trigonal ZnHgCd<sub>2</sub>Te<sub>4</sub> (space group P3m1, trigonal), P3m1-type order, 40% pairs of dissimilar atoms by Stillinger-Weber (force field) -> energy per atom referenced to the P3m1-ordered phase with 20% unlike pairs 0.023 meV per atom
trigonal LuYLa<sub>2</sub>O<sub>6</sub> (space group P3m1, trigonal), P3m1-type order, 40% pairs of dissimilar atoms by BLYP (remark: doubtful: it includes the strain energy of another functional's geometry) -> energy per atom referenced to the P3m1-ordered phase with 20% unlike pairs -18.24 meV per atom
trigonal Ge<sub>2</sub>SbInTe<sub>5</sub> (space group P3m1, trigonal), P3m1-type order, 10% pairs of dissimilar atoms by DFT (LDA) (remark: doubtful: it includes the strain energy of another functional's geometry) -> energy per atom referenced to the P3m1-ordered phase with 20% unlike pairs 1.973 meV per atom
Y2LuScO6 (space group P3m1), P3m1 order with 40% unlike pairs by SevenNet-l3i5 (machine-learned potential) -> energy per atom referenced to the P3m1-ordered phase with 20% unlike pairs -4.579 meV per atom